Computed values

[RPBE-D3//r²SCAN+rVV10] Hf(NEtMe)4 adsorbed on Si0.5Ge0.5(100), with OH on each dimer's Si and H on its Ge, on alternate sides of the row, coverage 0.41 per nm², intact (remark: not checked against measurements; one random arrangement of the alloy; at best metastable, as a reacted form is lower in r2SCAN+rVV10): adsorption energy, defined as E(adsorbate/surface) − E(surface) − E(free adsorbate) = -0.96 eV
[optB88-vdW on rev-vdW-DF2 geometries] bare Rh(111) surface, ordered monolayer of the alkyne C12H5F17 (R-C≡CH → RCC* + ½ H2, R = 1H,1H,2H,2H-perfluorodecyl), surface density 3.22 molecules per nm², 2 in each cell (remark: not checked against measurements; noisy by about 0.05 eV): bare-surface work function Φ0 = 5.46 eV
[r²SCAN on r²SCAN+rVV10 geometries] clean Ta(110) surface, surface Ta atom (bonded to H and 10 Ta, and to Si of the adsorbate; 0.1 Å above the adsorbate-free surface's top heavy atom) beside reacted SiH(NMe2)3 (split into C6H18N3Si (on Ta) and H (on Ta)), coverage 0.81 × 10¹⁴ cm⁻² (remark: other products may be lower): Ta Bader charge (ground state) = 0.27 e, q_Bader(Ta) with the core hole (hole charge included) = -0.51 e
[rev-vdW-DF2] CH3F adsorbed on Ir(100) (remark: this method missed its lab check on binding energies): harmonic free energy of adsorption at 10 Pa and 200 °C = 0.76 eV, harmonic free energy of adsorption at 10 Pa and 300 °C = 0.95 eV, harmonic free energy of adsorption at 10 Pa and 400 °C = 1.13 eV